Computed values

Formula; Space group; Case; Method; Remark; Result
In2Ga2Al2AsSb5; P1; -; MACE-MPA-0 (machine-learned potential); -; "aggregate compressional wave velocity VP 3.943 km s⁻¹; aggregate shear-wave velocity VS 2.124 km s⁻¹; θD from the mean sound velocity 225.7 K"
YTaGe(100) surface; P4/nmm; film 6.0 angstroms in thickness; HSEsol+SOC; -; workfunction 3.86 eV
TaNbV2N4; P-6m2; ruthenium substituting for tantalum, 1 out of 4; r2SCAN; -; near-Fermi-level density of states (DOS, window half-width ≈ 0.4 eV) 0.341 states/eV per atom
Pb6STe5(10-10) surface; P-3m1; film 11.7 angstroms in thickness; PBEsol; -; EA 4.21 eV
Zr3Co2Zn; P4/mmm; neutral zinc vacancy defect, 24 atoms per supercell; r2SCAN; -; "spin polarization ratio near the Fermi energy 40.05 %; maximum spin magnetic moment on a single atom 1.579 μ_B"
Sn3TeSe3; P2_1/m; -; MACE-MPA-0 (machine-learned potential); -; ΔEf -0.33 eV atom⁻¹
Ni5SiSe2; I4/mmm; -; rVV10; -; ΔEf -0.35 eV atom⁻¹
GaAlB2As4; Amm2; zinc substituting for gallium, 1 out of 4; PET-OMat-S+D3(BJ) (machine-learned potential); -; substitution energy E_sub 0.26 eV
Sn3Ge4C; P3m1; neutral germanium vacancy defect (site 3 of 4), relative to the pure elements, supercell of 32 atoms; SevenNet-0 (machine-learned potential); doubtful: it relaxed to a cell whose proportions differ from the given one's by over 8%; energy of formation 0.29 eV
Sr3AlO; Pm-3m; -; LDA; -; near-Fermi-level density of states (DOS, window half-width ≈ 0.4 eV) 0.712 states/eV per atom
FeB4(10-10) surface; P6_3/mmc; film 7.4 angstroms in thickness; r2SCAN; -; workfunction 5.06 eV
Ca2Pt4CuSi3; P-4m2; neutral antisite copper on the platinum sublattice (site 3 of 3), 30 atoms per supercell; HSE06; -; near-Fermi-level density of states (DOS, window half-width ≈ 0.4 eV) 0.413 states/eV per atom
BaAg2GeSeTe3; P1; bromine substituting for tellurium (site 3 of 3), 1 out of 12; r2SCAN; -; "cell parameter a 6.830 Å; b 6.839 Å; lattice parameter c 7.084 Å; avg. dopant–NN distance (3 neighbors) 3.103 Å; atomic volume change ΔΩ/Ω0 -0.624 %"
Sc4InAl; -; (11-20)-oriented film, ≈7 Å thick, Al → Ge substitution at the outermost Al sites; LDA; -; workfunction 3.87 eV
InSnSe3; P-1; neutral selenium vacancy defect (next to 2 In and 1 Sn), 30 atoms per supercell; HISS; doubtful: the average over energy may be far from the value at the Fermi level itself, and can even change the other way; near-Fermi-level density of states (DOS, window half-width ≈ 0.4 eV) 0.089 states/eV per atom
TaB2; P-3m1; -; HSE06; -; near-Fermi-level density of states (DOS, window half-width ≈ 0.4 eV) 0.292 states/eV per atom
Ca6TiO8; Fm-3m; -; SevenNet-l3i5 (machine-learned potential); -; "Hill shear modulus 65.79 GPa; Young's modulus (Voigt–Reuss–Hill average) 161.8 GPa; elastic constant C11 187.2 GPa; elastic constant C12 56.13 GPa; elastic constant C44 65.95 GPa; Hill-averaged Poisson ratio 0.230"
TiAlN(100) surface; I-4m2; film 4.2 angstroms in thickness; rMS-RPBEl; -; workfunction 3.11 eV
MnFe5Co2; Cmm2; -; MACE-MPA-0 (machine-learned potential); -; lowest q = 0 optical phonon frequency ν_opt (minus sign if imaginary) 28.94 1/cm
Au2BrI; P4_2cm; 2D slab, 2L; HISS; -; calculated energy band gap 2.48 eV
Al7P4As3; R3; -; PET-MAD-S 1.6 (machine-learned potential); -; ΔEf -0.68 eV atom⁻¹
Ni2Si; P-62m; Al substituting for Si (11-fold site), 1 in 9; r2SCAN; -; "cell parameter a 6.401 Å; lattice parameter c 2.734 Å; avg. dopant–NN distance (11 neighbors) 2.487 Å; atomic volume change ΔΩ/Ω0 0.733 %"
ZrTa4C3; P63/mmc; Sn substituting for Ta (6-fold site), 12.5% Sn; r2SCAN; -; "cell parameter a 3.164 Å; lattice parameter c 26.91 Å; avg. dopant–NN distance (6 neighbors) 2.788 Å; atomic volume change ΔΩ/Ω0 6.441 %"
Pd3NiSb8; R-3; neutral Sb-on-Pd antisite, 24-atom cell, from the pure elements; HSE06; doubtful: it includes the strain energy of another functional's geometry; energy of formation 1.99 eV